DFT results

Crystal	Space group	Case	Theory	Remark	Result
cubic KBH<sub>4</sub>	F-43m	-2% uniaxial strain along [110]	GW (G₀W₀@PBE)	-	computed minimum vertical band gap 9.584 eV
MgZnO2	Cm	+1.5% uniaxial strain along [001]	PW91	-	effective mass of electrons 0.26 m0
CaHBr	P6<sub>3</sub>/mmc	on the lattice of CaHI	DFT (LDA)	-	mean clamped-ion dielectric constant 4.050
VFeGe	P-62m	-	PET-OMat-S (machine-learned potential)	without LO-TO splitting	ω<sub>max</sub>(Γ) 319 1/cm
half-Heusler TiCoAs	F-43m	+3% shear strain between [001] and [110]	GW (G₀W₀@PBE)	-	computed bandgap energy 1.6 eV
ZnSnN<sub>2</sub>	P3m1	-	TPSS	-	mean atomic volume 14 Å³/atom
TiVO<sub>4</sub>	Pc	+0.75% biaxial strain in the (001) plane	DFT (PBE)	-	net magnetization 0.2 μ_B/atom
SnSi<sub>5</sub>Ge<sub>6</sub>	P3m1	-	SCAN	doubtful: it includes the strain energy of another functional's geometry	E<sub>form</sub> 0.1 eV per atom
TiPdZn<sub>2</sub>	Fm-3m	+0.8% uniaxial strain along [110]	DFT (PBEsol)	-	computed bandgap energy 0.0 eV
HfTiMo2Si8	Pm	+1.6% biaxial strain in the (100) plane	DFT (r2SCAN)	-	lattice parameter a 7.000 angstrom; lattice constant b 3.585 angstrom; c-axis length 7.398 angstrom; ρ 5.932 g/cm³; mean NN distance 2.502 angstrom; min. Ti–1NN distance 2.593 angstrom
GaAlAs<sub>2</sub>	P1	P1 order	DFT (r2SCAN)	-	E<sub>form</sub> -0.5 eV per atom
SnGeSi<sub>2</sub>O<sub>8</sub>	Pmmm	-	SevenNet-0 (machine-learned potential)	-	Hill shear modulus 125.0 GPa; isotropic Young's modulus in the Voigt–Reuss–Hill (VRH) scheme 318.5 GPa
Mn2SeTe	P-4m2	-	DFT (PBEsol)	not the ground state	ρ 4.831 g/cm³; mean NN distance 2.564 angstrom; lattice parameter a 4.251 angstrom; c-axis length 6.018 angstrom; average nearest-neighbor distance at the 4-coordinate Mn site 2.607 angstrom
WTaSe2Te2	P3m1	-	MS2	-	electronic DOS in a window of about ±0.2 eV centered on the Fermi energy 0.520 states/eV per atom
TaAl	R-3m	-	revPBE	-	mean atomic volume 18 Å³/atom
SnSi7C8	P3m1	-	PW91	-	effective mass of electrons 0.39 m0